Simulation summary

crystal & space group & system & measured & functional & result \\
\hline
alpha-Sr3P2O8 & R-3m & - & formation enthalpy = -987.3 kcal/mol, or -3.293 eV/atom (298 K) & MACE-MPA-0 (machine-learned potential) & energy of formation -3.06 eV/atom \\
AlGaO$_3$ & Cm, no. 8 & biaxially strained by +1% in the (001) plane & - & PBE+D3(BJ) & hole mass (harmonic mean over directions) 4.596 m_e \\
HgZnS2 & R3m & -2.4% biaxial strain in the (11-20) plane, other dimensions held & - & DFT-PBE & energy relative to the unstrained cell 12.41 meV/atom; mean in-plane stress, positive in tension -3.701 GPa \\
MnAs & P6$_3$/mmc, no. 194 & - & ordered moment = 3.4 μB (NiAs type, for Mn) & DFT (LDA) & density of states within about 0.2 eV of the Fermi level 0.959 states/eV per atom; mean Fermi velocity 3.103 10⁵ m/s; spin polarisation near the Fermi level -34.61 %; largest spin moment on one atom 1.897 μB \\
Li$_3$Ag$_2$F$_5$ & I4/mmm, no. 139 & at 4.5 GPa & - & DFT (LDA) & volume 9.5 Å³/atom \\
TaFeP$_2$Cl$_2$ & P$\bar{6}$m2, no. 187 & - & - & PBE+D3(BJ) & energy of formation -0.43 eV/atom \\
In6WO12 & R-3 & - & - & HSE06@PBE & calculated band gap 3.71 eV \\
LiSbS$_2$ & R$\bar{3}$m, no. 166 & - & - & GW (G₀W₀@PBEsol) & calculated smallest direct gap 1.444 eV \\